At the DFT-r2SCAN level, Ga6 Mo1 Ti1 in No. 123 shows a Re εr at 633 nm wavelength of 18 and an imaginary permittivity ε″ at 633 nm of 23.

At the DFT-r2SCAN level, Al1 In3 Pd4 in No. 123 shows an average QTAIM charge of Pd of -0.90 e, an average QTAIM charge of In of 0.59 e and an average QTAIM charge of Al of 1.82 e.

According to DFT-r2SCAN, Ce2 Gd1 Ru2 in No. 15 has an average QTAIM charge of Ce of 0.79 e, an average QTAIM charge of Gd of 1.30 e and an average QTAIM charge of Ru of -1.43 e.

At the DFT-r2SCAN level, Pt1 Ru3 Si4 Y2 in No. 115 shows an imaginary part of the interband dielectric function at 3 eV of 9.2 and an imaginary part of the interband dielectric function at 5 eV of 8.5.